Compound	Space group	Case	Method	Result	measured
ordered W0.5Mo0.5Se2	C2/m	-	PBE+D3(BJ)	unit cell dimension a 26.14 Å; b lattice parameter 3.279 Å; lattice parameter c 5.680 Å; theoretical density 8.327 g/cm³; mean nearest-neighbour (NN) spacing 2.529 Å; β (conventional cell) 102.5 degrees	-
cubic AlF3	-	Zn_{Al}, with 25% zinc	GGA-PBEsol	unit cell dimension a 3.697 Å; ⟨d_NN⟩ (dopant site, 6-fold coordination) 1.943 Å; change in cell volume per atom 7.044 %	-
Ge3C	P3m1	In_{Ge} (next to 4 Ge), 1 out of 27	GGA-PBEsol	unit cell dimension a 3.560 Å; lattice parameter c 6.254 Å; ⟨d_NN⟩ (dopant site, 4-fold coordination) 2.521 Å; change in cell volume per atom 0.479 %	-
InAlAsSb	P3m1	-	GGA-PBEsol	unit cell dimension a 4.318 Å; lattice parameter c 7.083 Å	-
AgZn2InSe4	P1	-	GGA-PBE	unit cell dimension a 4.168 Å; b lattice parameter 7.270 Å; lattice parameter c 7.314 Å	-
NbSnS3Se	Cm	-	r2SCAN+D3(BJ)	unit cell dimension a 13.42 Å; b lattice parameter 3.597 Å; lattice parameter c 13.14 Å	-
CdZnSSe	R3m	Br_{S}, with 25% bromine	GGA-PBEsol	unit cell dimension a 4.088 Å; lattice parameter c 20.42 Å; ⟨d_NN⟩ (dopant site, 4-fold coordination) 2.754 Å; change in cell volume per atom 4.779 %	-
WMoS2Te2	P-6m2	-	rev-vdW-DF2	unit cell dimension a 3.345 Å; lattice parameter c 13.19 Å	-
bcc Rb	-	-	GGA-PBEsol	unit cell dimension a 5.565 Å	a = 5.7 Å (bcc)
CdZn2S2Se	Imm2	-	GGA-PBE	unit cell dimension a 3.995 Å; b lattice parameter 4.025 Å; lattice parameter c 17.26 Å	-
AlBSb2	R3m	-	r²SCAN	unit cell dimension a 4.034 Å; lattice parameter c 20.31 Å	-
wurtzite CdS	P63mc	Se substituting for S, 1 in 18	GGA-PBE	unit cell dimension a 4.198 Å; lattice parameter c 6.835 Å; ⟨d_NN⟩ (dopant site, 4-fold coordination) 2.653 Å; change in cell volume per atom 0.740 %	-
WGeSi	I4mm	Sb_{Ge}, with 11.1% antimony	GGA-PBEsol	unit cell dimension a 3.273 Å; lattice parameter c 8.092 Å; ⟨d_NN⟩ (dopant site, 10-fold coordination) 2.732 Å; change in cell volume per atom 1.954 %	-
ordered ThAs0.25P0.75	Im-3m	Ge_{As}, 1 out of 4	r²SCAN	unit cell dimension a 7.165 Å; ⟨d_NN⟩ (dopant site, 8-fold coordination) 3.090 Å; change in cell volume per atom 0.147 %	-
CuFe2O4	I41/amd	-	GGA-PBEsol	unit cell dimension a 5.696 Å; lattice parameter c 8.054 Å	a = 5.86, c = 8.7 Å (tetragonally distorted H1_1 (spinel))
beta-Si3N4	-	O_{N} (site 2 of 2), 1 out of 16	GGA-PBEsol	unit cell dimension a 7.649 Å; lattice parameter c 2.924 Å; ⟨d_NN⟩ (dopant site, 3-fold coordination) 1.813 Å; change in cell volume per atom 0.963 %	-